DFT results

| Formula | System | Method | Remark | Result |
|---|---|---|---|---|
| amorphous Si3N4 film surface with NH2 and NH site densities of 4.3 and 4.3 nm⁻², respectively | reaction N-H* + SiH3(NiPr2) → N-SiH2(NiPr2)* + H2 (SiH3(NiPr2) = (diisopropylamino)silane), 1.16 nm² supercell | optB88-vdW//r²SCAN+rVV10 | not checked against measurements; its edge-sharing tetrahedra may be unusually reactive; one patch of a glass that a learned potential made; the slab has a lower form | reaction energy with the products still adsorbed, referenced to the separated reactants -1.05 eV; reaction energy to the fully separated products, referenced to the separated reactants -0.99 eV; overall reaction energy, separated reactants to separated products (annealed surface) -1.25 eV; energy required to desorb the gaseous product 0.06 eV |
| surface reaction BF(ads) → B(ads) + F(ads) on Ir(111) | - | rev-vdW-DF2 | not checked against measurements | ΔE_rxn (species adsorbed separately) 2.14 eV |
| reaction Ru(Me-amd)* + O* → Ru(CH3NC(CH3)NCH2)* + OH* on Ru(0001) | Me-amd: N,N'-dimethylacetamidinate | RPBE//rev-vdW-DF2 | this method puts whole depositions too far uphill | ΔE_rxn (species adsorbed separately) 0.14 eV |
| *AlHF → *AlH + *F on the Al/Co-terminated CoAl(110) facet | - | RPBE//rev-vdW-DF2 | this method puts whole depositions too far uphill | ΔE_rxn (species adsorbed separately) 1.56 eV |
| acac* + NH3* → Hacac* + NH2* on Mo(321) | Hacac: acetylacetone (enol), acac: acetylacetonate | optB88-vdW//rev-vdW-DF2 | not checked against measurements | ΔE_rxn (species adsorbed separately) -0.08 eV |
| bare copper(111) | reaction [C4H9S]* + TaCl5 → Cl* + [C4H9S]TaCl4 at a full inhibitor layer of butanethiol (bound by BuSH → C4H9S* + ½ H2; 6.1 per nm²), less one molecule per cell,, 1.48 nm² supercell | r²SCAN+rVV10 | not checked against measurements | reaction energy to the fully separated products, referenced to the separated reactants 0.27 eV |
| pristine amorphous Al2O3 | reaction HfCl4 → HfCl3* + Cl*, 1.11 nm² supercell | HSE06-D3(BJ)//r²SCAN+rVV10 | not checked against measurements; one patch of a glass that a learned potential made | reaction energy with the products still adsorbed, referenced to the separated reactants -3.43 eV |
| methylated amorphous SiO2 as a model for SiOCH, with 2.8 Si–CH3 nm⁻² and 1.4 OH nm⁻² | reaction O-H* + Ru(cymene)(chd) → O-Ru(cymene)(chd·H)* (Ru(cymene)(chd) = (1,3-cyclohexadiene)(p-cymene)ruthenium) at a full inhibitor layer of bis(dimethylamino)dimethylsilane (bound by SiMe2(NMe2)2 + H* → SiC4H12N* + C2H7N; 0.7 per nm²), 1.45 nm² supercell | optB88-vdW//r²SCAN+rVV10 | not checked against measurements; one patch of a glass that a learned potential made; the slab may have a lower form | reaction energy with the products still adsorbed, referenced to the separated reactants -0.87 eV |
| the reaction RhF6* + SiH3* → RhF5* + SiH3F* on Si-terminated MnP-type RhSi(011) (axes b < a < c) | - | r²SCAN+rVV10//rev-vdW-DF2 | this method puts whole depositions too far uphill | ΔE_rxn (species adsorbed separately) -2.05 eV |
| splitting of surface-bound MoNBr into surface-bound MoN and one bromine adatom on the (001) face of beta-Mo2N terminated by molybdenum and nitrogen | - | RPBE//rev-vdW-DF2 | this method puts whole depositions too far uphill | ΔE_rxn (species adsorbed separately) 0.73 eV |
| 2×1-reconstructed Si0.5Ge0.5(100) surface, one F per dimer atom | etch step H(g) → H (on its neighbour Si), with the surface's Ge-Si parted (the first reaction of H• near the Ge-Si back bond of (*Si)2GeF2; once the site has reacted with 1 F2), at a site where one Si atom starts bonded to Si at 2.35, Ge at 2.39, Ge at 2.39, Ge at 2.40 Å, 1.22 nm² cell | HSE06-D3(BJ)//r²SCAN+rVV10 | not checked against measurements; one random arrangement of the alloy | energy of the product relative to the separated reactants -0.90 eV |
| InN(11-20) surface without adsorbates | reaction Ge (adatom) + In (top layer) → Ge (top layer) + In (adatom) (an adatom's exchange into the top layer), 1.40 nm² surface cell | rev-vdW-DF2//r²SCAN+rVV10 | not checked against measurements | reaction energy -1.33 eV |